DFT results

(101) Y6In3O2 surface (space group No. 139), thickness t = 9.1 Å by HSE (remark: doubtful: it includes the strain energy of another functional's geometry) -> surface energy 1.00 J/m2
Ag8PdZnAl2 (space group No. 8), near configuration by HSE -> density of states within about 0.4 eV of the Fermi level 0.252 states/eV per atom
(10-10) MnCoGe surface (space group No. 194), thickness t = 7.0 Å by r²SCAN -> magnetic moment 1.55 μB/atom
Au3InSnBi (space group R3) by LDA -> density of states within about 0.4 eV of the Fermi level 0.415 states/eV per atom
(11-20) Mg2YCu2Ge2 surface (space group No. 166), thickness t = 10.5 Å by HSE (remark: doubtful: it includes the strain energy of another functional's geometry) -> surface energy 1.14 J/m2
ZrInSn (space group Cmcm) by r2SCAN+SOC (remark: doubtful: it includes the strain energy of another functional's geometry) -> formation energy -0.43 eV/atom
Mg2Zn2SnHg3Te8 (space group C2) by PET-OMAD-S (machine-learned potential) -> volume 33.6 Å³/atom
Hf3VC4 (space group No. 221), neutral vanadium vacancy (Vac_V), 32-atom supercell, elemental reference states by r2SCAN+SOC (remark: doubtful: it includes the strain energy of another functional's geometry) -> formation energy 5.15 eV
Ge2As2Te5 (space group No. 164) by vdW-DF-C09 -> calculated widest gap near the Fermi level 0.259 eV, calculated gap between filled and empty levels 0.259 eV
NiBiTe (space group No. 156), In replacing Bi (In_Bi), sublattice concentration 1/9 by GGA-PBEsol -> substitution energy 0.19 eV
(11-20) CoPt2Cu2 surface (space group No. 160), thickness t = 5.3 Å by HSE -> calculated band gap 0.00 eV
Zr2PdCu3In2 (space group No. 115), Sn replacing In (Sn_In), sublattice concentration 1/8 by vdW-DF2 (remark: doubtful: it includes the strain energy of another functional's geometry) -> substitution energy 0.22 eV
Li2MnBr2Cl2 (space group No. 25) by HLE16 -> magnetic moment 0.71 μB/atom
(110) Hf5Te4 surface (space group No. 87), thickness t = 22.5 Å by rev-vdW-DF2 -> work function 3.68 eV
La2Pt4CuSi3 (space group No. 21), Ge replacing Si (Ge_Si) (5-fold site), sublattice concentration 1/9 by r²SCAN -> density of states within about 0.4 eV of the Fermi level 0.476 states/eV per atom
(100) CaCuPtGe2 surface (space group No. 119), thickness t = 8.4 Å by HSE12+SOC (remark: doubtful: it includes the strain energy of another functional's geometry) -> surface energy 0.99 J/m2